{"formula": "Si dangling bond (backed by two N and one O) with P in place of the Si near the interface of Si4O5N2 on Si(001)", "case": "1.9 Å deep in a-Si4O5N2, measured from interface 1", "xc": "DFT-HSE06", "remark": "one site in one model; not checked against measurements", "passivation reaction energy (negative if exothermic) exchanging atoms with black P and Si (Fermi level at mid-gap of Si) [eV]": 1.15}
{"formula": "the gas-phase ion-pair formation e⁻ + TiCp2 → TiCp⁺ + Cp⁻ + e⁻", "xc": "B2GP-PLYP-D3(BJ)//ωB97X-D3(BJ)", "remark": "not checked against measurements", "0 K thermochemical threshold energy [eV]": 8.58}
{"formula": "free pair of neutral aluminum and iridium atoms", "case": "pair energy minus the sum of the isolated-atom energies, lowest state found", "xc": "scalar-relativistic ωB97M-V", "remark": "not checked against measurements; lacks spin-orbit coupling, which matters here", "interaction energy ΔE_int at 0.9 Å [eV]": 180.1, "interaction energy ΔE_int at 1 Å [eV]": 112.5, "interaction energy ΔE_int at 1.1 Å [eV]": 70.46, "interaction energy ΔE_int at 1.2 Å [eV]": 43.82, "interaction energy ΔE_int at 1.3 Å [eV]": 26.84, "interaction energy ΔE_int at 1.4 Å [eV]": 15.94}
{"formula": "Nb substitution at Mo paired with a neighbouring H adatom, free-standing 2D 2H-MoS2", "xc": "DFT-HSE06", "remark": "the same atoms are lower as another defect; such sites, shapes and spins missed their lab check", "net spin polarization N_↑ − N_↓ in the 0 charge state [μB]": 0.0, "dNN(Nb–S), q = 0 [Å]": 2.42, "atomic charge of Nb by Bader partitioning, total charge 0 [e]": 1.68, "dNN(H–S), q = 0 [Å]": 1.35, "height of the H atom above the outermost atomic plane (q = 0) [Å]": 1.26, "atomic charge of H by Bader partitioning, total charge 0 [e]": 0.08}
{"formula": "amorphous In-Ga-Zn oxide (In:Ga:Zn = 4:1:1)", "case": "Ga atom (bonded to 5 O at 1.93 to 1.99 Å), defect-free, quenched sample 1", "xc": "r²SCAN with semicore states", "remark": "such values missed their lab check; a learned potential made the glass", "nuclear quadrupole coupling constant C_Q of ⁷¹Ga [MHz]": 18.8}
{"formula": "gaseous Rh(MeCp)(C2H4)", "case": "name: (ethylene)(methylcyclopentadienyl)rhodium", "xc": "PBE0-D3(BJ)//ωB97X-D3(BJ)", "remark": "not checked against measurements", "vertical ionization potential [eV]": 6.73, "adiabatic ionization potential [eV]": 6.44, "vertical EA [eV]": 0.52, "EA_adiab [eV]": 0.92, "vertical electron detachment energy of the anion [eV]": 1.30}
{"formula": "Ru2Al3", "sg": "I4/mmm", "case": "stoichiometric crystal", "xc": "r²SCAN + transition-state theory with r²SCAN vibrations", "remark": "this method missed its lab check on diffusion in compounds; a lower path may exist; uses lower magnetic states in which it wasn't relaxed", "Ea(Ru, ∥ c, 300 °C) for net transport, non-tracer [eV]": 6.11, "log10 D_Ru (cm²/s) at 100 °C, ∥ c, net transport, not tracer": -82.0, "log10 D_Ru (cm²/s) at 300 °C, ∥ c, net transport, not tracer": -53.4, "log10 D_Ru (cm²/s) at 400 °C, ∥ c, net transport, not tracer": -45.4, "c-axis diffusion prefactor D0 for net mass transport of Ru (non-tracer) [cm²/s]": 2, "activation volume for net-transport (non-tracer) diffusion of Ru along the c axis [atomic volumes]": 1.64}
{"formula": "Co(0001) with adsorbed CH3Cl", "xc": "detailed balance with unit sticking on rev-vdW-DF2", "remark": "this method missed its lab check on binding energies", "log₁₀ of the desorption rate coefficient in s⁻¹ at 200 °C": 10.5, "log₁₀ of the desorption rate coefficient in s⁻¹ at 300 °C": 11.2, "log₁₀ of the desorption rate coefficient in s⁻¹ at 400 °C": 11.6}
{"formula": "CH2N adsorbed on Ni/Si-terminated NiSi(010) (axes b < a < c)", "xc": "rev-vdW-DF2", "net Bader charge of the adsorbate [e]": -1.63, "adsorbate-induced work function change, one adsorbate per 1.16 nm² [eV]": -0.19, "largest harmonic frequency of the adsorbed species [cm-1]": 2971}
{"formula": "unmodified TiN (100) surface", "case": "ordered monolayer of the carboxylic acid C11H5F17O2 (R-COOH → RCOO* + ½ H2, R = 1H,1H,2H,2H-perfluorodecyl), molecules packed at 3.2 per nm², 2 to a cell", "xc": "rev-vdW-DF2", "remark": "this kind of calculation missed its lab check; such changes were mostly too negative", "WF shift vs. uncoated substrate [eV]": 2.03}
{"formula": "free pair of neutral iron and antimony atoms", "case": "pair energy minus the sum of the isolated-atom energies, lowest state found", "xc": "scalar-relativistic PBE0", "remark": "not checked against measurements", "interaction energy ΔE_int at 1.3 Å [eV]": 43.44, "interaction energy ΔE_int at 1.4 Å [eV]": 28.06, "interaction energy ΔE_int at 1.5 Å [eV]": 17.97, "interaction energy ΔE_int at 1.6 Å [eV]": 11.06, "interaction energy ΔE_int at 1.8 Å [eV]": 3.449, "interaction energy ΔE_int at 2 Å [eV]": 0.146}
{"formula": "amorphous In-Ga-Zn oxide (In:Ga:Zn = 4:2:3)", "case": "O atom (of a hydroxyl; neighbours Zn at 1.94 Å (which has 5 O), In at 2.11 Å (5 O); H at 1.017 Å; 1.02 Å from the defect) at interstitial H (charge +1; as a hydroxyl; nearest metals Zn at 2.3 Å, In at 2.4 Å, Ga at 2.5 Å, Zn at 2.7 Å and In at 3.0 Å)", "xc": "r²SCAN with a full core hole", "remark": "such values missed their lab check; a learned potential made the glass; includes a lasting rearrangement of the glass", "ΔE_onset (O K-edge XAS, relative to the same atom without the defect) [eV]": 0.93, "O K-edge NEXAFS centroid shift referenced to the same atom without the defect [eV]": 1.00}
{"formula": "Ge–Sn oxidation reaction between HO2⁻ and the GeH2(OH)–SnH3 molecular cluster model of GeSn in aqueous solution", "case": "oxidation in a single elementary step, 1 molar etchant, 3 more waters included explicitly", "xc": "PBE0-D3(BJ)/SMD//B3LYP-D4", "remark": "this method missed its lab check", "maximum Gibbs energy rise from the reactants or any minimum to a later transition state at 25 °C [kJ mol⁻¹]": 55.1, "per-bond log10 TST rate (rate in s⁻¹) for 1 M etchant at T = 25 °C": 3.1}
{"formula": "low-density a-InGaZnO4 model with ρ = 4.75 g·cm⁻³", "case": "O atom (bonded to 1 In and 2 Ga; 3.58 Å from the defect) at interstitial H (charge +1; as a hydroxyl; nearest metals Zn at 2.4 Å, Ga at 2.5 Å, Ga at 2.6 Å, In at 2.8 Å and In at 3.0 Å)", "xc": "LAK on r²SCAN geometries", "remark": "such values missed their lab check; a learned potential made the glass; includes a lasting rearrangement of the glass", "electric quadrupole coupling constant C_Q of the O-17 nucleus [MHz]": -5.63}
{"formula": "Si(100)-p(2×2) (clean, buckled dimers)", "case": "Si atom (in H2ISi; bonded to 2 H and I, and to Si of the surface) of reacted SiH2I2 (split into H2ISi (on Si) and I (on Si)), θ = 0.85 nm⁻²", "xc": "HSE06 ΔSCF on r²SCAN+rVV10 geometries", "remark": "its lab check passed, but had no case like this; other products may be lower; less sure, as electrons probably drifted into a level that the hole pulls down", "Si 2p3/2 binding energy (referenced to the vacuum level of the adsorbate-free surface, calibrated to one measured line) [eV]": 106.15, "Si 2p3/2 CLS relative to the substrate component [eV]": 1.85}
{"formula": "zinc-blende GaAs", "sg": "F-43m", "case": "B on Ga's site next to a vacancy of Ga, charge -3, atom: B with 4 As at 2.13 to 2.19 Å, part of the defect", "xc": "HSE06 ΔSCF on r²SCAN geometries", "remark": "such values missed their lab check, which had only other elements; one k-point can split like atoms by about 0.3 eV", "B 1s BE shift referenced to the boron-on-gallium defect with charge 0 [eV]": -0.93}
{"formula": "proton dissociation step [Pd(NH3)2(H2O)2]^2+ <=> [Pd(NH3)2(OH)(H2O)]^+ + H^+ in water", "xc": "ωB97M-V/SMD//B3LYP-D4 with 12 explicit outer waters", "remark": "this method missed its lab check; the method's mean absolute error on like measurements is 1.6 log units", "acidity constant pK_a at 25 °C": 3.3, "ΔrG° at 25 °C [kJ mol⁻¹]": 18.6}
{"formula": "reaction Si2H6* + Cl* → SiH3SiH2* + HCl* on Si-terminated ZrSi2(021) (axes c < a < b)", "xc": "harmonic transition-state theory on optB88-vdW//rev-vdW-DF2", "remark": "the same calculation in rev-vdW-DF2 missed its lab check on barriers", "log10 of the reverse reaction rate per site in s⁻¹ at unit coverages and 300 °C": 5.4}
{"formula": "aqueous cleavage of the Si-O bond of Si(OH)2-O in the ring Si(OH)2O(SiH2O) (a cluster model of strained SiO2) by acid hydrolysis with H3O⁺", "case": "microsolvated by 3 extra waters, 1 mol/L etchant, associative route, not the most favorable path found", "xc": "ωB97M-V/C-PCM//B3LYP-D4", "remark": "this method missed its lab check; probably too high, as the hydronium must stay beside the bond", "maximum Gibbs energy rise from the reactants or any minimum to a later transition state at 25 °C [kJ mol⁻¹]": 60.7}
{"formula": "amorphous SiO2 with 4.1 OH per nm²", "case": "reaction [C2H3O2]* + WCl5 → Cl* + [C2H3O2]WCl4 at a full inhibitor layer of acetic acid (bound by AcOH + OH* → C2H3O2* + H2O; 3.4 per nm²), 1.45 nm² cell, gas at 10 Pa", "xc": "transition-state theory on optB88-vdW//r²SCAN+rVV10", "remark": "not checked against measurements; an unconfirmed saddle; one patch of a glass that a learned potential made; the slab has a lower form; with estimated vibrations", "log10 of the net turnover frequency in s⁻¹ at 250 °C, neglecting competing reactions": -4.3, "log10 of the net turnover frequency in s⁻¹ at 400 °C, neglecting competing reactions": -3.4, "log10 of the net turnover frequency in s⁻¹ at 550 °C, neglecting competing reactions": -2.8}
{"formula": "Al (aluminum)", "sg": "Fm-3m, #225", "case": "interstitial-substitutional O-P pair (P on the Al site), supercell size: 108 sites", "xc": "DFT-r2SCAN", "remark": "not checked against measurements; only an order of magnitude, with no vibrational entropy", "log10 of the equilibrium association constant K = [XY]/([X][Y]) in dilute solution at 100 °C (pair and free-solute concentrations per host atom)": 2.8, "log10 of the equilibrium association constant K = [XY]/([X][Y]) in dilute solution at 400 °C (pair and free-solute concentrations per host atom)": 2.1}
{"formula": "SiH3SiH2 adsorbed on Sc/Si-terminated ScSi(010) (axes c < a < b)", "xc": "RPBE//rev-vdW-DF2", "remark": "the same calculation in rev-vdW-DF2 missed its lab check", "reaction energy of formation from gaseous SiH4 and gaseous H2 [eV]": -0.93}
{"formula": "Si dangling bond (backed by three C) with added NH2 near the interface of SiO2 on the polar faces of 4H-SiC", "case": "Si-face (0001) 4H-SiC under study at interface 1 with SiO2, defect depth 0.8 Å in the 4H-SiC", "xc": "HISS", "remark": "one site in one model; the site was built around H, so may be tight; a lower structure may be missing; the passivant also bonds to other atoms; not checked against measurements", "dissociation energy into the defect plus a free NH2 radical (positive if bound), charge 0 conserved [eV]": 3.47, "binding energy (positive if bound) relative to a free NH2 radical (Fermi level at the VBM of 4H-SiC) [eV]": 1.48, "binding energy (positive if bound) relative to a free NH2 radical (Fermi level at mid-gap of 4H-SiC) [eV]": 3.31, "binding energy (positive if bound) relative to a free NH2 radical (Fermi level at the CBM of 4H-SiC) [eV]": 3.34}
{"formula": "gas-phase dissociative ionization e⁻ + Sn(OH)(dmamp) → Sn(OH)⁺ + dmamp + 2 e⁻", "case": "dmamp: 1-dimethylamino-2-methyl-2-propoxo", "xc": "r²SCAN-D4//ωB97X-D3(BJ)", "remark": "not checked against measurements", "0 K thermochemical threshold energy [eV]": 10.67}
{"formula": "loss of one H atom from adsorbed CH3C(C)CH3 to the Mo(110) surface, leaving CH3C(C)CH2* and H*", "xc": "optB88-vdW//rev-vdW-DF2", "remark": "not checked against measurements", "reaction energy with each species adsorbed separately [eV]": -0.59}
{"formula": "aqueous Ge-H scission on germanium (GeH(GeH3)2-H cluster) with F⁻ as the etching species", "case": "no further explicit waters, etchant at 1 mol/L, direct path with no adduct", "xc": "ωB97M-V/SMD//B3LYP-D4", "remark": "this method missed its lab check; with so few waters the separated reactants lie too high, so the etchant seems too reactive", "electronic complexation energy (reactant complex minus separated reactants) [kJ mol⁻¹]": -3.5, "electronic energy change from the isolated reactants to the product complex [kJ mol⁻¹]": 97.5}
{"formula": "WI + I⁻ channel of DEA to gaseous WI2", "xc": "B2GP-PLYP-D3(BJ)//ωB97X-D3(BJ)", "remark": "not checked against measurements", "0 K thermochemical threshold energy [eV]": 0.43}
{"formula": "SiO2 on Si0.75Ge0.25(001) strained to Si", "case": "Si dangling bond (backed by two Si and one Ge, a centre of the Pb family) near the interface, 0.9 Å into the Si0.75Ge0.25 from interface 1, total charge 0, reaction: Si-H + H2O → Si-OH + H2", "xc": "RPBE", "remark": "one path at one site in one model; an end point may not be fully relaxed; not checked against measurements", "E(TS) w.r.t. isolated passivated site (q = 0) + gas-phase H2O [eV]": 1.93, "E_final − [E(isolated neutral passivated site) + E(H2O, gas)] [eV]": 0.20}
{"formula": "baddeleyite-type hafnia", "case": "nitrogen interstitial adjacent to fluorine replacing oxygen, charge 0, on the O site with 3 Hf at 2.04 to 2.14 Å, atom: F with 3 Hf at 2.18 to 2.24 Å and 6 O at 2.28 to 2.65 Å, part of the defect", "xc": "r²SCAN ΔSCF", "remark": "such values missed their lab check, which had only other elements", "F 1s BE shift referenced to the fluorine-on-oxygen defect with charge +1 [eV]": -0.78, "initial-state component of the F 1s XPS chemical shift, referenced to fluorine substituting for oxygen in the +1 charge state [eV]": -0.73, "final-state component of the F 1s CLS (vs. F_O with q = +1) [eV]": -0.05}
{"formula": "an extra In atom in organosilicate glass (SiCOH) with one methyl group to three Si", "case": "Fermi level at mid-gap", "xc": "HSE06 on r²SCAN geometries", "remark": "not checked against measurements; the glass is a bond-switching model", "lowest-energy charge state [e]": 1}
{"formula": "reaction of aqueous H3PO4 with Ga(OH)2(H2O)-OSn(OH)3 (a model cluster for oxides of In, Ga, Zn or Sn, including IGZO and ITO) that breaks the Ga-O bond", "case": "3 additional explicit H₂O, etchant at 1 mol L⁻¹, path starting with binding of the new group at the metal center", "xc": "r²SCAN-D4/SMD//B3LYP-D4", "remark": "this method missed its lab check; rough, as its top isn't a saddle; the metal has fewer neighbors than in many solids, so may react far more easily than its film; the metal may hold too few waters; ωB97M-V's barriers on metals are below measured ones; forms with a further bridge, which can be much lower, were left out", "maximum Gibbs energy rise from the reactants or any minimum to a later transition state at 25 °C [kJ mol⁻¹]": 40.7, "per-bond log10 TST rate (rate in s⁻¹) for 1 M etchant at T = 25 °C": 5.7}
{"formula": "an O vacancy with 2 N in place of 2 O beside it near the interface of amorphous HfO2 on amorphous In3GaZn2O8", "case": "0.5 Å into the amorphous In3GaZn2O8 from interface 1", "xc": "HISS", "remark": "one site in one model; a metastable level in HSE06; the glass itself may hold the carrier; a nearby site is lower; a lower state of another sort isn't counted; the defect moves or rebonds away from this site; includes a wider rearrangement of the stack; the same calculation in HSE06 missed its lab check", "Et − Ev (+2/+1), a-In3GaZn2O8 [eV]": 2.28}